DFT results

formula, case, theory, remark, result
amorphous In2O3, "In atom (bonded to 6 O at 2.08 to 2.50 Å), defect-free, quenched sample 1", r2SCAN, "such values missed their lab check, which had only other elements; a learned potential made the glass", C_Q(¹¹⁵In) 198 MHz; EFG tensor asymmetry 0.41
amorphous InGaZnO4 (cooled at 3 K/ps), "In atom (with a share of the trapped electrons; neighbours O at 2.22, 2.28, 2.29 and 2.44 Å; nearest metal Zn at 2.57 Å; 2.66 Å from the defect) at interstitial H (charge -1; as a hydroxyl; nearest metals Ga at 2.4 Å, In at 2.4 Å, Zn at 2.4 Å, In at 2.7 Å and Ga at 3.4 Å)", HSE06 on r²SCAN geometries, "such values missed their lab check, which had only other elements; a learned potential made the glass; metals trap two of the electrons, and in HSE06 such forms are almost never as stable as charge +1; includes a lasting rearrangement of the glass", C_Q(¹¹⁵In) -292 MHz; EFG tensor asymmetry 0.20
amorphous indium gallium zinc oxide with an atomic ratio of In:Ga:Zn = 2:1:2, "In atom (bonded to 6 O at 2.09 to 2.52 Å), defect-free, melt-quenched sample 4", r²SCAN with semicore states, "such values missed their lab check, which had only other elements; a learned potential made the glass", C_Q(¹¹⁵In) 361 MHz
amorphous indium gallium zinc oxide with an atomic ratio of In:Ga:Zn = 10:1:1, "In atom (bonded to 5 O; 2.95 Å from the defect) at an O vacancy (charge 0; the missing O was bonded to 3 In; nearest metals In at 2.0 Å, In at 2.1 Å, In at 2.3 Å, In at 2.9 Å and Zn at 3.2 Å)", r2SCAN, "such values missed their lab check, which had only other elements; a learned potential made the glass; it may ionize in a larger cell", C_Q(¹¹⁵In) -165 MHz; EFG tensor asymmetry 0.86
amorphous indium gallium zinc oxide with an atomic ratio of In:Ga:Zn = 3:1:2, "In atom (bonded to 5 O; 3.40 Å from the defect) at interstitial H (charge -1; as H on metal; nearest metals In at 1.7 Å, Ga at 2.9 Å, In at 3.0 Å, In at 3.4 Å and In at 3.4 Å)", r2SCAN, "such values missed their lab check, which had only other elements; a learned potential made the glass; usually not the lowest form at this charge", C_Q(¹¹⁵In) -208 MHz; EFG tensor asymmetry 0.10
amorphous indium gallium zinc oxide with an atomic ratio of In:Ga:Zn = 2:1:1, "In atom (bonded to 5 O; to 6 O without the defect; 2.60 Å from the defect) at interstitial H (charge -1; as H on metal; nearest metals Zn at 1.7 Å, In at 1.9 Å, In at 2.6 Å, Zn at 2.7 Å and In at 3.0 Å)", r2SCAN, "such values missed their lab check, which had only other elements; a learned potential made the glass; usually not the lowest form at this charge", C_Q(¹¹⁵In) -257 MHz; EFG tensor asymmetry 0.73
amorphous indium gallium oxide with an atomic In:Ga ratio of 1:1, "In atom (bonded to 7 O at 2.05 to 2.42 Å), defect-free, melt-quenched sample 1", HSE06 on r²SCAN geometries, "such values missed their lab check, which had only other elements; a learned potential made the glass", C_Q(¹¹⁵In) -335 MHz
amorphous indium gallium zinc oxide with an atomic ratio of In:Ga:Zn = 2:2:1, "In atom (bonded to 6 O at 2.12 to 2.34 Å) (the higher in coupling of 2 such), defect-free, melt-quenched sample 7", LAK on r²SCAN geometries, "such values missed their lab check, which had only other elements; a learned potential made the glass", C_Q(¹¹⁵In) 163 MHz